Calculated properties

Formula	Symmetry	Case	Theory	N(E) within ~0.2 eV of EF [states/eV per atom]
TiScP(101)	P4/nmm	13.1 Å film	HSEsol	0.647